First-principles data

MnNi5P [P4/mmm] was studied in r2SCAN, where its lattice constant a equals 3.567 Å and its lattice constant c equals 6.246 Å.
GdScO3 (gadolinium scandate) [P2_1/m] was studied in r2SCAN, where its elastic Debye temperature equals 405.1 K.
LiBa3Nb2O9 [P-3m1] was studied in r2SCAN+D3(BJ)-ATM, where its density of states within about 0.4 eV of the Fermi level equals 0.654 states/eV per atom.
Within PBEsol, a neutral P vacancy (site 6 of 6) in GaB2P3 [P3m1] (48-atom cell) is found to have a density of states within about 0.4 eV of the Fermi level of 0.122 states/eV per atom.
Within r2SCAN, B substituting for Ge (5-fold site) in CaGe2O5 [Pbam] (1 out of 8) is found to have a lattice constant a of 7.179 Å, a lattice constant b of 8.476 Å, a lattice constant c of 5.753 Å and a change in volume per atom of 0.818 %.
Within r2SCAN, the (110) Ti3InAl2 surface [P4/mmm] (4.0 Å thick) is found to have a surface energy of 1.7 J/m2.
Within HSE06, Sb substituting for Zr (6-fold site) in hexagonal ZrO [P-62m] (16.7% Sb) is found to have a density of states within about 0.4 eV of the Fermi level of 0.225 states/eV per atom.
the (11-20) BaRhBiO6 surface [P312] (5.4 Å thick) was studied in PBEsol, where its surface energy equals 0.6 J/m2.
θ-aluminium oxide was studied in DD-RSH-CAM, where its theoretical widest gap near the Fermi level equals 8.621 eV and its theoretical gap between filled and empty levels equals 8.621 eV. Measurements on Al2O3 (C2/m) find a band gap of 7.4 eV (θ).
Within r2SCAN, the (11-20) AgIn3 surface [P-6m2] (6.5 Å thick) (remark: doubtful: the cells may differ in a second way, such as a distortion that only some of them made, so their differences needn't come from the stated change) is found to have a work function of 4.1 eV.
Within PET-OMAD-S (machine-learned potential), Pd2Au5Hg2 [C2/m] is found to have an elastic Debye temperature of 157.8 K.
A neutral Ba vacancy in BaMg6Sn2 [P4/mmm] (36-atom cell) was studied in r2SCAN+SOC (remark: doubtful), where its density of states within about 0.4 eV of the Fermi level equals 0.342 states/eV per atom.
N substituting for O in a sheet of NiO2 (nickel dioxide) (1 out of 24) was studied in PBEsol, where its theoretical gap between filled and empty levels equals 0.500 eV.
the (110) Sc5Ru4Au surface [P4/mmm] (9.1 Å thick) was studied in PBEsol, where its work function equals 4.1 eV.
Ga substituting for In in Ti5In2 [C2/m] (1 in 8) was studied in PBEsol, where its density of states within about 0.4 eV of the Fermi level equals 1.134 states/eV per atom.
Within BEEF-vdW, the (001) Na2Li2HfO4 surface [C2/m] (12.2 Å thick) is found to have an ionization energy of 4.6 eV.
NbWS4 [R3m] was studied in optB88-vdW, where its density of states within about 0.4 eV of the Fermi level equals 0.367 states/eV per atom.
Bi substituting for Sn in Zr6PdSn2 [P31m] (1 out of 6) was studied in r2SCAN, where its substitution energy equals 0.3 eV.
Within SevenNet-l3i5 (machine-learned potential), Lu3NiPd2Pb3 [P-6] is found to have a transverse speed of sound in a polycrystal of 1.321 km/s and an elastic Debye temperature of 159.4 K.
Within r2SCAN, ordered AgAlSe1.5S0.5 [C2] is found to have a volume of 24 Å³/atom.
Within PBEsol, a neutral Mg vacancy (next to 3 Ir, 7 Mg and 4 Pd) in Mg6IrPd2 [P-3m1] (36-atom supercell, referenced to the pure elements) (remark: doubtful) is found to have a formation energy of 0.0 eV.
Within HSE06, a neutral Al antisite on the Sb site in ordered In0.5Al0.5P0.5Sb0.5 [P3m1] (36-atom supercell, referenced to the pure elements) (remark: doubtful: it includes the strain energy of another functional's geometry) is found to have a formation energy of 1.4 eV.
Ba substituting for Sr (next to 4 Ag and 3 Ga) in Sr2AgGa [Amm2] (1 out of 12) was studied in BEEF-vdW, where its density of states within about 0.4 eV of the Fermi level equals 0.818 states/eV per atom.
Within LDA (VWN), the (11-20) surface of SrCu3 [R-3m] (8.3 Å film) (remark: doubtful: it includes the strain energy of another functional's geometry) is found to have a surface energy of 1.2 J/m2.
Within r2SCAN, La4InGe [P2_1/m] is found to have a density of states within about 0.4 eV of the Fermi level of 1.030 states/eV per atom.
Within HSE06, the (11-20) AuCu2Sn3 surface [R-3] (10.9 Å thick) (remark: doubtful: it includes the strain energy of another functional's geometry) is found to have a surface energy of 0.8 J/m2.
Within MACE-MPA-0 (machine-learned potential), Ca3Ag7Zn2 [R-3m] is found to have a lowest optical phonon at the zone centre (negative if imaginary) of 43.78 cm⁻¹.
Within PBEsol, the (10-10) BaLa2Se3 surface [P-3m1] (3.8 Å thick) is found to have a density of states within about 0.2 eV of the Fermi level of 0.839 states/eV per atom.
Within PBEsol, Ga substituting for In in Mg4Ag3In [P4/mmm] (1 out of 4) is found to have a substitution energy of -0.1 eV.
A sheet of ordered Hf0.5Zr0.5VSe4 [C2/m] (2L) was studied in rVV10, where its net magnetic moment equals 0.2 μB/atom.
Within PBEsol, the (100) Mn2GaGe surface [I4mm] (6.8 Å thick) (remark: doubtful) is found to have a surface energy of 2.1 J/m2.
The (11-20) surface of Cd2HgZn2Se5 [R3m] (4.2 Å film) was studied in LDA, where its electron affinity equals 4.0 eV.